PtZnCo7 (space group Imm2) was studied in PBEsol, where its magnetization M equals 1.25 μ_B/atom.

Within PBEsol, the (110) orthorhombic Pd2PtFe3 surface (space group Pmmm, orthorhombic) (4.3 Å thin film) is found to have a magnetization M of 1.72 μ_B/atom.

the (110) cubic ZnRhFeTa surface (space group F-43m, cubic) (4.2 Å thin film) was studied in r2SCAN, where its magnetization M equals 0.39 μ_B/atom.

Within HSE06, the (110) cubic TbPo surface (space group Fm-3m, cubic) (9.0 Å thin film) is found to have a magnetization M of 3.25 μ_B/atom.

Within TASK, tetragonal Ir2USi2 (space group P4/nmm, tetragonal) (remark: not the ground state) is found to have a magnetization M of 0.48 μ_B/atom.

Within PBEsol, the (11-20) hexagonal CoFe2 surface (space group P-6m2, hexagonal) (7.3 Å thin film) (remark: doubtful: the cells may differ in a second way, such as a distortion that only some of them made, so their differences needn't come from the stated change) is found to have a magnetization M of 1.40 μ_B/atom.

Within PBEsol, the (10-10) surface of VAl5 (space group P6322) (12.6 Å film) is found to have a magnetization M of 0.14 μ_B/atom.

The (110) surface of NbRu2Fe (space group P4/mmm) (8.8 Å film) was studied in PBEsol, where its magnetization M equals 0.93 μ_B/atom.

orthorhombic NiPt5 (space group Cmmm, orthorhombic) was studied in optB86b-vdW, where its magnetization M equals 0.21 μ_B/atom.

Within HSE06, the (110) cubic GaCo2Fe surface (space group Fm-3m, cubic) (6.0 Å thin film) is found to have a magnetization M of 1.59 μ_B/atom.

Within PBEsol, a slab model of the (10-10) surface of GaSc3 (thickness ≈ 11 Å, Fe substituted for the outermost Sc) is found to have a magnetization M of 0.74 μ_B/atom.

Within PBEsol, the (110) orthorhombic Ni3Fe2Mn surface (space group Amm2, orthorhombic) (6.1 Å thin film) is found to have a magnetization M of 1.76 μ_B/atom.

The (11-20) surface of NiAgCu2 (space group R3m) (5.2 Å film) was studied in r2SCAN, where its magnetization M equals 0.15 μ_B/atom.

Within r2SCAN, monoclinic NbVO4 (space group P2/c, monoclinic) is found to have a magnetization M of 0.33 μ_B/atom.

Within PBEsol, the (101) surface of Tb2BiO2 (space group I4/mmm) (3.7 Å film) is found to have a magnetization M of 2.39 μ_B/atom.

Within r2SCAN, MoAlCu4 (space group C2) is found to have a magnetization M of 0.15 μ_B/atom.